* Ca3AsSb (space group Pmm2), -1% biaxial strain in the (001) plane: GGA-PBE CBM effective mass 0.78 m_e
* ScGaN2 (space group P3m1), +1.5% biaxial strain in the (11-20) plane: SCAN CBM effective mass 0.22 m_e
* tetragonal ordered MgS0.5Te0.5 (space group P4/mmm), at a pressure of 4 GPa: GLLB-SC CBM effective mass 0.31 m_e
* orthorhombic GeSi2O6 (space group C222): PW91 CBM effective mass 0.56 m_e
* SnGeS4 (space group P-3m1): mBJ CBM effective mass 0.51 m_e
* Pb2O3 (space group P21/c): r²SCAN (remark: doubtful) CBM effective mass 1.56 m_e
* monoclinic ordered Si2.5Ge0.5N4 (space group Cc): r²SCAN CBM effective mass 0.50 m_e
* Ga2In4Se5S, 2D slab, in-plane εxx = εyy = +0.75%: GGA-PBEsol CBM effective mass 0.18 m_e